Computed values

KAuS2 (Cmcm)
functional: PBEsol
atomic volume: 30.9 Å3/atom

ZrTi2Ta6 (C2/m)
functional: SOGGA11
atomic volume: 18.9 Å3/atom

Ni3Au2AgPb2 (Amm2)
functional: PBEsol
atomic volume: 17.5 Å3/atom

Ge2BiSc3Te8 (Pm), +1% uniaxial strain along [010]
functional: rev-vdW-DF2
atomic volume: 30.1 Å3/atom

TiVO4 (I41md), +2% uniaxial strain along [100]
functional: MACE-MPA-0 (machine-learned potential)
atomic volume: 10.7 Å3/atom

LaFI2 (R3m)
functional: SCAN+rVV10
atomic volume: 31.3 Å3/atom

LiMgPtAs (F-43m)
functional: r²SCAN
atomic volume: 15.3 Å3/atom

SnPt4S7Se3 (P3m1), at 6 GPa
functional: r²SCAN+D3(BJ)
atomic volume: 17.9 Å3/atom

C2H6N4Se2 (P2_1/c), +0.5% biaxial strain in the (001) plane
functional: rVV10
remark: doubtful: the cell may not be fully relaxed
atomic volume: 11.4 Å3/atom

Ba4NiP (P2/m)
functional: PBEsol
atomic volume: 44.2 Å3/atom

AlMnSb2O8 (Cmmm)
functional: PBEsol
atomic volume: 10.7 Å3/atom

Ta11Cr (Cmmm), +0.8% biaxial strain in the (100) plane
functional: PET-OMat-S (machine-learned potential)
atomic volume: 17.8 Å3/atom